Simulation summary

When gaseous MoOClI (name: chloroiodooxomolybdenum) is calculated with binary-encounter-Bethe (BEB) theory on G0W0 levels//ωB97X-D3(BJ) (remark: not checked against measurements), the σ_max (total electron-impact ionization) is 14.8 Å² and the energy of the electron-impact ionisation cross-section maximum is 68 eV.
When gaseous CH3Br (name: bromomethane) is calculated with binary-encounter-Bethe (BEB) theory on Hartree-Fock orbitals with an ωB97M-V threshold (remark: this method missed its lab check), the σ_max (total electron-impact ionization) is 7.28 Å².
When gaseous Si(OH)2(OEt)2 (name: diethoxydihydroxysilane) is calculated with binary-encounter-Bethe (BEB) theory on G0W0 levels//ωB97X-D3(BJ) (remark: this method missed its lab check), the σ_max (total electron-impact ionization) is 21.5 Å².
We ran binary-encounter-Bethe (BEB) theory on Hartree-Fock orbitals with an ωB97M-V threshold on gaseous GaCpMe2 (name: (cyclopentadienyl)dimethylgallium) (remark: this method missed its lab check) and found that its σ_max (total electron-impact ionization) is 20.0 Å².
When gaseous ZnMe2(NHMe2) (name: (dimethylamine)dimethylzinc) is calculated with binary-encounter-Bethe (BEB) theory on G0W0 levels//ωB97X-D3(BJ) (remark: this method missed its lab check), the σ_max (total electron-impact ionization) is 18.4 Å².
When gaseous ScEt2(OH) (name: diethyl(hydroxo)scandium) is calculated with binary-encounter-Bethe (BEB) theory on G0W0 levels//ωB97X-D3(BJ) (remark: not checked against measurements), the σ_max (total electron-impact ionization) is 19.1 Å² and the energy of the electron-impact ionisation cross-section maximum is 72 eV.
We ran binary-encounter-Bethe (BEB) theory on G0W0 levels//ωB97X-D3(BJ) on gaseous SnH3Ph (name: trihydrido(phenyl)tin) (remark: this method missed its lab check) and found that its σ_max (total electron-impact ionization) is 19.4 Å².
We ran binary-encounter-Bethe (BEB) theory on G0W0 levels//ωB97X-D3(BJ) on gaseous AlMe3(NMe3) (name: trimethyl(trimethylamine)aluminium) (remark: this method missed its lab check) and found that its σ_max (total electron-impact ionization) is 24.9 Å².
When gaseous Pt(OH)(acac) (name: (acetylacetonato)(hydroxo)platinum) is calculated with binary-encounter-Bethe (BEB) theory on Hartree-Fock orbitals with an ωB97M-V threshold (remark: not checked against measurements), the σ_max (total electron-impact ionization) is 21.1 Å² and the energy of the electron-impact ionisation cross-section maximum is 85 eV.
When gaseous GaHBr2 (name: dibromohydridogallium) is calculated with binary-encounter-Bethe (BEB) theory on Hartree-Fock orbitals with an ωB97M-V threshold (remark: this method missed its lab check), the σ_max (total electron-impact ionization) is 10.9 Å².
When gaseous SiMe2(iBu) (name: isobutyldimethylsilicon) is calculated with binary-encounter-Bethe (BEB) theory on G0W0 levels//ωB97X-D3(BJ) (remark: this method missed its lab check), the σ_max (total electron-impact ionization) is 22.4 Å².
When gaseous AlMe(NMe2)2 (name: bis(dimethylamido)(methyl)aluminium) is calculated with binary-encounter-Bethe (BEB) theory on G0W0 levels//ωB97X-D3(BJ) (remark: this method missed its lab check), the σ_max (total electron-impact ionization) is 23.8 Å².
When gaseous GaMe3(py) (name: trimethyl(pyridine)gallium) is calculated with binary-encounter-Bethe (BEB) theory on G0W0 levels//ωB97X-D3(BJ) (remark: this method missed its lab check), the σ_max (total electron-impact ionization) is 26.8 Å².
We ran binary-encounter-Bethe (BEB) theory on Hartree-Fock orbitals with an ωB97M-V threshold on gaseous InH2(hmds) (name: (bis(trimethylsilyl)amido)dihydridoindium) (remark: this method missed its lab check) and found that its σ_max (total electron-impact ionization) is 29.8 Å².
When gaseous SiF3(NHtBu) (name: (tert-butylamino)trifluorosilane) is calculated with binary-encounter-Bethe (BEB) theory on Hartree-Fock orbitals with an ωB97M-V threshold (remark: this method missed its lab check), the σ_max (total electron-impact ionization) is 16.5 Å².
When gaseous Ta(NtBu)H3 (name: (tert-butylimido)trihydridotantalum) is calculated with binary-encounter-Bethe (BEB) theory on G0W0 levels//ωB97X-D3(BJ) (remark: not checked against measurements), the σ_max (total electron-impact ionization) is 20.4 Å² and the energy of the electron-impact ionisation cross-section maximum is 70 eV.
When gaseous Al(SiH3) (name: (silyl)aluminium) is calculated with binary-encounter-Bethe (BEB) theory on G0W0 levels//ωB97X-D3(BJ) (remark: this method missed its lab check), the σ_max (total electron-impact ionization) is 9.64 Å².
We ran binary-encounter-Bethe (BEB) theory on G0W0 levels//ωB97X-D3(BJ) on gaseous Ga(OMe)2 (name: dimethoxogallium) (remark: this method missed its lab check) and found that its σ_max (total electron-impact ionization) is 13.0 Å².
When gaseous TaCl4(NC4H8) (name: tetrachloro(pyrrolidino)tantalum) is calculated with binary-encounter-Bethe (BEB) theory on G0W0 levels//ωB97X-D3(BJ) (remark: not checked against measurements), the σ_max (total electron-impact ionization) is 31.2 Å² and the energy of the electron-impact ionisation cross-section maximum is 70 eV.
We ran binary-encounter-Bethe (BEB) theory on G0W0 levels//ωB97X-D3(BJ) on gaseous IrOCl (name: chlorooxoiridium) (remark: not checked against measurements) and found that its σ_max (total electron-impact ionization) is 10.4 Å² and its energy of the electron-impact ionisation cross-section maximum is 78 eV.
We ran binary-encounter-Bethe (BEB) theory on Hartree-Fock orbitals with an ωB97M-V threshold on gaseous SiCl2(AsH3) (name: (arsine)dichlorosilicon) (remark: this method missed its lab check) and found that its σ_max (total electron-impact ionization) is 14.7 Å².
When gaseous VMe3 (name: trimethylvanadium) is calculated with binary-encounter-Bethe (BEB) theory on G0W0 levels//ωB97X-D3(BJ) (remark: not checked against measurements), the σ_max (total electron-impact ionization) is 14.9 Å² and the energy of the electron-impact ionisation cross-section maximum is 71 eV.
We ran binary-encounter-Bethe (BEB) theory on Hartree-Fock orbitals with an ωB97M-V threshold on gaseous CdI2 (name: cadmium diiodide) (remark: this method missed its lab check) and found that its σ_max (total electron-impact ionization) is 14.4 Å².
When gaseous TeH(hmds) (name: (bis(trimethylsilyl)amido)hydridotellurium) is calculated with binary-encounter-Bethe (BEB) theory on Hartree-Fock orbitals with an ωB97M-V threshold (remark: this method missed its lab check), the σ_max (total electron-impact ionization) is 30.5 Å².